{"compound": "pseudobrookite Ga2TiO5", "method": "r2SCAN", "theoretical energy gap [eV]": 3.39}
{"compound": "Mn13Ir7", "space_group": "P4/m", "method": "r2SCAN", "theoretical energy gap [eV]": 0.00}
{"compound": "Zn3Be2O5", "space_group": "Pna21", "method": "r2SCAN", "theoretical energy gap [eV]": 2.86}
{"compound": "ScAuSi", "space_group": "F-43m", "method": "r2SCAN", "theoretical energy gap [eV]": 0.48}
{"compound": "Ti3AuSb5", "space_group": "P21/m", "method": "r2SCAN+rVV10", "theoretical energy gap [eV]": 0.00}
{"compound": "ZnNi2GeO5", "space_group": "P63/mmc", "method": "r2SCAN+U", "theoretical energy gap [eV]": 1.48}
{"compound": "Bi2PdHfO6", "space_group": "Ima2", "method": "r2SCAN+rVV10", "theoretical energy gap [eV]": 1.74}
{"compound": "K3TaSe5", "space_group": "P21", "method": "HSE06", "theoretical energy gap [eV]": 0.00}
{"compound": "ZrNb3Fe8", "space_group": "P3m1", "method": "PBEsol", "theoretical energy gap [eV]": 0.00}
{"compound": "Cr2GeO5", "space_group": "Pmmn", "method": "r2SCAN+U", "theoretical energy gap [eV]": 2.22}
{"compound": "Al6MoO12", "space_group": "R-3", "method": "HSE06", "theoretical energy gap [eV]": 3.43}
{"compound": "YNbO4", "space_group": "P2/c", "method": "HSE06", "theoretical energy gap [eV]": 4.98, "experimental value": "YNbO4 (C2/c): optical gap 4.4 eV (luminescence excitation spectrum)"}
{"compound": "Nb12Mn3Fe", "space_group": "Fm-3", "method": "r2SCAN", "theoretical energy gap [eV]": 0.00}
{"compound": "MnScTi4Se12", "space_group": "P-31m", "method": "r2SCAN+rVV10", "theoretical energy gap [eV]": 0.00}
{"compound": "In4C4PH12F13", "space_group": "R3m", "method": "HSE06", "theoretical energy gap [eV]": 1.12}
{"compound": "CrRuO4", "space_group": "Cmmm", "method": "r2SCANh", "theoretical energy gap [eV]": 0.00}